{"compound": "Zr₅ZnAl₃", "space_group": "P6₃/mcm", "method": "r²SCAN", "Zr–Al nearest-neighbor distance [Å]": 2.83, "Zr–Zn nearest-neighbor distance [Å]": 2.83, "Zr–Zr nearest-neighbor distance [Å]": 2.89}
{"compound": "InS", "space_group": "R-3m", "method": "r²SCAN", "average QTAIM charge of In [e]": 1.05, "average QTAIM charge of S [e]": -1.05}
{"compound": "Y₃AgAl₃Ge₂", "space_group": "P-62m", "method": "r²SCAN", "ε_2 at 0.5 eV excluding the intraband (Drude) term": 34, "ε_2 at 0.75 eV excluding the intraband (Drude) term": 22, "ε_2 at 1 eV excluding the intraband (Drude) term": 24, "ε_2 at 1.25 eV excluding the intraband (Drude) term": 36, "ε_2 at 1.5 eV excluding the intraband (Drude) term": 36, "ε_2 at 2 eV excluding the intraband (Drude) term": 21}
{"compound": "CaGa₂I₆", "space_group": "R3", "method": "HSE06", "calculated VBM–CBM gap [eV]": 3.32}
{"compound": "Y₆RhSe₃S₂", "space_group": "C2/m", "method": "r²SCAN", "modulus of rigidity (G) [GPa]": 45.4, "tensile modulus [GPa]": 114, "Poisson ratio": 0.26, "ρ [g/cc]": 5.60, "bulk modulus (K) [GPa]": 79.5, "elastic anisotropy index Aᵁ": 0.77}
{"compound": "Ba₂GaSn₂", "space_group": "C2/m", "method": "r²SCAN", "Ba 5p electron count per atom (filled states)": 6.0, "Ba 5p-band center vs. E_F (occupied states) [eV]": -14.14, "Ga 4s electron count per atom (filled states)": 1.3, "Ga 4s-band center vs. E_F (occupied states) [eV]": -6.44, "Ga 4p electron count per atom (filled states)": 2.4, "Ga 4p-band center vs. E_F (occupied states) [eV]": -3.06}
{"compound": "Ti₆ZnIn", "space_group": "P4/mmm", "method": "r²SCAN", "ħω_p [eV]": 2.47, "root mean square (RMS) electron velocity on the Fermi surface [×10⁵ m/s]": 2.16, "resistivity–mean free path product (ρλ) [×10⁻¹⁶ Ω m²]": 18.6, "minimum plasma frequency [eV]": 2.41, "maximum plasma frequency [eV]": 2.58, "product of resistivity and electron mean free path along the most favourable axis [×10⁻¹⁶ Ω m²]": 16.4}
{"compound": "Lu₃Cu₃Ga₈", "space_group": "Immm", "method": "r²SCAN", "Ga 4s electron count per atom (filled states)": 1.0, "Ga 4s-band center vs. E_F (occupied states) [eV]": -7.43, "Ga 4p electron count per atom (filled states)": 2.3, "Ga 4p-band center vs. E_F (occupied states) [eV]": -3.98}
{"compound": "La₂NiRh₃Sn₄", "space_group": "P-4m2", "method": "r²SCAN", "heat of formation [eV atom⁻¹]": -0.73}
{"compound": "Mg14NbCu", "space_group": "P-6m2", "method": "r²SCAN", "volume scaling exponent of the magnetic moment": 7.24, "bulk modulus (K) [GPa]": 44.0}
{"compound": "NiCu₆Zn₁₂", "space_group": "R-3", "method": "r²SCAN", "ħω_p [eV]": 5.71, "root mean square (RMS) electron velocity on the Fermi surface [×10⁵ m/s]": 7.45, "resistivity–mean free path product (ρλ) [×10⁻¹⁶ Ω m²]": 11.9, "minimum plasma frequency [eV]": 5.65, "maximum plasma frequency [eV]": 5.74, "product of resistivity and electron mean free path along the most favourable axis [×10⁻¹⁶ Ω m²]": 11.7}
{"compound": "SrPd₁₂P₆", "space_group": "R-3m", "method": "r²SCAN", "Pd 4d electron count per atom (filled states)": 9.1, "Pd 4d-band center vs. E_F (occupied states) [eV]": -3.73, "P 3p electron count per atom (filled states)": 3.6, "P 3p-band center vs. E_F (occupied states) [eV]": -5.13}